Simulation summary

At the DFT-LDA level, the (010) surface of In3NAsSb (Cm) (4.1 Å film) (remark: doubtful: it includes the strain energy of another functional's geometry) shows a γ_surf of 0.5 J m-2.
At the DFT-LDA level, the (001) surface of Li2WO4-IV (C2/c) (12.5 Å film) (remark: doubtful: it includes the strain energy of another functional's geometry) shows a γ_surf of 0.8 J m-2.
At the DFT (PBEsol) level, the (101) surface of tetragonal NiScMg (P4/mmm) (film 9.1 angstroms in thickness) shows a γ_surf of 1.5 J m-2.
According to WC, the (100) surface of tetragonal Zn₂MgTe₃ (I4̄m2) (film 10.9 angstroms in thickness) (remark: doubtful: it includes the strain energy of another functional's geometry) has a γ_surf of 0.3 J m-2.
According to HSE06 hybrid DFT, the (010) surface of monoclinic lithium platinate (C2/m) (film 13.5 angstroms in thickness) (remark: doubtful: it includes the strain energy of another functional's geometry) has a γ_surf of 3.5 J m-2.
At the r²SCAN+rVV10 level, the (100) surface of tetragonal AlCd₂AgO₄ (I4̄2m) (film 5.1 angstroms in thickness) shows a γ_surf of 1.5 J m-2.
According to rMS-RPBEl, the (101̄0) surface of hexagonal PtHf₆Te₂ (P6̄2m) (film 19.8 angstroms in thickness) (remark: doubtful: it includes the strain energy of another functional's geometry) has a γ_surf of 1.3 J m-2.
At the DFT (PBEsol) level, the (100) surface of tetragonal CoLaGeN (P4/nmm) (film 5.7 angstroms in thickness) shows a γ_surf of 1.7 J m-2.
At the HSE06 hybrid DFT level, the (112̄0) surface of trigonal ordered Rb₀.₅K₂.₅As (P3m1) (film 5.8 angstroms in thickness) (remark: doubtful: it includes the strain energy of another functional's geometry) shows a γ_surf of 0.2 J m-2.
According to r2SCAN meta-GGA, the (112̄0) surface of hexagonal Mo₂CrCN₂ (P6̄m2) (film 7.0 angstroms in thickness) has a γ_surf of 2.7 J m-2.
According to HISS, the (101̄1) surface of AlB2-type tantalum diboride (film 12.4 angstroms in thickness) (remark: doubtful: it includes the strain energy of another functional's geometry) has a γ_surf of 1.7 J m-2.
At the PET-OMAD-S (machine-learned potential) level, the (110) surface of tetragonal Ir₃VTi₂ (P4/mmm) (film 8.0 angstroms in thickness) shows a γ_surf of 2.6 J m-2.
According to HISS, the (001) surface of orthorhombic In₂AuPd₈ (Immm) (film 6.0 angstroms in thickness) (remark: doubtful: it includes the strain energy of another functional's geometry) has a γ_surf of 1.5 J m-2.
According to DFT (PBEsol), the (10-10) surface of IrF3 (R-3c) (7.1 Å film) has a γ_surf of 1.4 J m-2.
At the HSEsol level, the (101̄0) surface of trigonal IrNaS₂ (P3̄m1) (film 6.3 angstroms in thickness) (remark: doubtful: it includes the strain energy of another functional's geometry) shows a γ_surf of 1.0 J m-2.
At the DFT (PBEsol) level, the (010) surface of orthorhombic TaBa₂RbO₅ (Immm) (film 12.9 angstroms in thickness) shows a γ_surf of 0.8 J m-2.
According to r2SCAN meta-GGA, the (10-10) surface of Co2In3 (P-3m1) (11.3 Å film) has a γ_surf of 1.2 J m-2.
At the rev-vdW-DF2 level, the (100) surface of Y2Au2Bi (P4/mbm) (3.9 Å film) (remark: doubtful: it includes the strain energy of another functional's geometry) shows a γ_surf of 1.0 J m-2.
At the HSE06 hybrid DFT level, the (010) surface of orthorhombic BiCu₃Se₄ (Pmn2₁) (film 13.7 angstroms in thickness) (remark: doubtful: it includes the strain energy of another functional's geometry) shows a γ_surf of 0.3 J m-2.
According to PET-MAD-S 1.6 (machine-learned potential), the (100) surface of tetragonal CuSrSF (P4/nmm) (film 5.8 angstroms in thickness) has a γ_surf of 0.8 J m-2.
According to DFT (PBEsol), the (100) surface of monoclinic ordered Rb₀.₂Na₀.₈I (C2/m) (film 13.4 angstroms in thickness) has a γ_surf of 0.2 J m-2.
At the HISS level, the (112̄0) surface of trigonal ordered InP₀.₇₅As₀.₂₅ (P3m1) (film 6.3 angstroms in thickness) (remark: doubtful: it includes the strain energy of another functional's geometry) shows a γ_surf of 0.7 J m-2.
According to HSE06 hybrid DFT, the (101) surface of IrPtSn4 (P4/mmm) (7.4 Å film) (remark: doubtful: it includes the strain energy of another functional's geometry) has a γ_surf of 0.7 J m-2.
According to DFT-LDA, the (100) surface of tetragonal Tl₂BeSiTe₄ (I4̄2m) (film 12.5 angstroms in thickness) (remark: doubtful: it includes the strain energy of another functional's geometry) has a γ_surf of 0.3 J m-2.
According to r²SCAN+D3(BJ), the (100) surface of tetragonal Ag₂Pd₅Sc (I4/mmm) (film 9.9 angstroms in thickness) has a γ_surf of 2.0 J m-2.
According to DFT-LDA, the (100) surface of BaCo2Si2 (I4/mmm) (7.8 Å film) (remark: doubtful: it includes the strain energy of another functional's geometry) has a γ_surf of 1.4 J m-2.
At the HSE06 hybrid DFT level, the (110) surface of tetragonal AuLaBa₂ (P4mm) (film 5.5 angstroms in thickness) (remark: doubtful: it includes the strain energy of another functional's geometry) shows a γ_surf of 0.4 J m-2.
At the r²SCAN+SOC level, the (100) surface of ZrAu3 (Pmmn) (7.2 Å film) (remark: doubtful: it includes the strain energy of another functional's geometry) shows a γ_surf of 1.4 J m-2.
At the SCAN+rVV10 level, the (110) surface of tetragonal InRu₄Hf₅ (P4/mmm) (film 9.0 angstroms in thickness) (remark: doubtful: it includes the strain energy of another functional's geometry) shows a γ_surf of 2.4 J m-2.
According to HSE06 hybrid DFT, the (10-10) surface of TiNb2Mo4Al (R-3m) (5.2 Å film) (remark: doubtful: it includes the strain energy of another functional's geometry) has a γ_surf of 2.7 J m-2.
According to DFT-LDA, the (100) surface of tetragonal VMoTiO₆ (P4₂nm) (film 4.7 angstroms in thickness) (remark: doubtful: it includes the strain energy of another functional's geometry) has a γ_surf of 1.4 J m-2.
At the DFT (PBEsol) level, the (110) surface of tetragonal Al₂AgMn (P4/mmm) (film 7.9 angstroms in thickness) shows a γ_surf of 1.7 J m-2.